DFT results

| Crystal | Space group | Case | Method | Result |
|---|---|---|---|---|
| SiGeON₂ | No. 36 | random mixed crystal | DFT (r2SCAN) | average Si–O nearest-neighbor distance 1.63 angstrom; average Si–N nearest-neighbor distance 1.73 angstrom; average Ge–O nearest-neighbor distance 1.75 angstrom; average Ge–N nearest-neighbor distance 1.82 angstrom |
| La₃Ir₀.₈₇₅Ta₀.₁₂₅O₇ | No. 63 | random mixed crystal | DFT (r2SCAN) | average Ir–O nearest-neighbor distance 1.99 angstrom; average Ta–O nearest-neighbor distance 2.00 angstrom |
| Cd₀.₉₃₈Pd₀.₀₆₂Se | No. 186 | random mixed crystal | r2SCAN+rVV10 | average Cd–Se nearest-neighbor distance 2.64 angstrom; average Pd–Se nearest-neighbor distance 2.53 angstrom |
| AlSb0.109As0.891 | F-43m | random alloy | r2SCAN+rVV10 | average Al–Sb nearest-neighbor distance 2.61 angstrom; average Al–As nearest-neighbor distance 2.46 angstrom |